r2SCAN meta-GGA run on tetragonal Sr2Mg3AlSn4 in P-4m2 finished: incompressibility = 43 GPa
r2SCAN+rVV10 run on monoclinic Cu2HgSiTe2Se2 in C2 finished: incompressibility = 62 GPa
r2SCAN meta-GGA run on orthorhombic YbPtGe in Pnma finished: incompressibility = 114 GPa
r2SCAN meta-GGA run on ScHfNb in P4/nmm finished: incompressibility = 91 GPa